Calculations on LiMg4Zn2AlTe8 (I-4m2, no. 119) with r2SCAN yield a ΔEf of -0.84 eV per atom.
With r²SCAN+rVV10, we obtain for Sb16S3F42 (P1) a ΔEf of -2.31 eV per atom.
Calculations on CuTi27N21 (Cm, no. 8) with r2SCAN yield a ΔEf of -1.70 eV per atom.
Calculations on MoOsBe (Ima2, no. 46) with r2SCAN yield a ΔEf of -0.24 eV per atom.